Simulation summary

| Formula | Space group | Case | Theory | Calculated widest gap near the Fermi level [eV] | Calculated gap between filled and empty levels [eV] |
|---|---|---|---|---|---|
| ordered AlP0.2Sb0.8 | Imm2 | Sb_P[0], 70 atoms/cell | HSE06 | 1.438 | 1.438 |